DFT results

crystal  case  method  remark  result
Ru(0001), with a quarter layer of O in hcp hollows (2×2)  etch step *Ru + *OH + HCl(g) → *Ru-Cl + H2O(g) (HCl turning OH into H2O; once the site has reacted with 1 HCl), 1.01 nm^2 surface supercell  r2SCAN+rVV10  not checked against measurements  reaction energy at infinite separation of both reactants and products -1.36 eV; ΔE_rxn (separated reactants → separated products, most favourable site found) -1.55 eV; reaction energy from the separated reactants to the adsorbed products, before desorption -1.78 eV
the reaction TiCpCl3* + Al* → TiCpCl2* + AlCl* on Al-terminated Al3Ti(110)  -  RPBE//rev-vdW-DF2  this method puts whole depositions too far uphill  Δ_rE for separately adsorbed species -0.77 eV
AlN(0001) with every outermost Al atom capped, 75% by NH2 and 25% by NH3  reaction N-H* + MoO2Br2 → N-MoO2Br* + HBr, simulation cell cross-section 1.00 nm²  optB88-vdW//r2SCAN+rVV10  not checked against measurements; the polar slab has an unscreened field  reaction energy including product desorption, relative to the separated reactants 0.25 eV
bond scission in SiF2N(CH3)2* yielding SiFN(CH3)2* + F* on hexagonal MoSi2(10-11) terminated by Si atoms  -  RPBE//rev-vdW-DF2  not checked against measurements  Δ_rE for separately adsorbed species 0.10 eV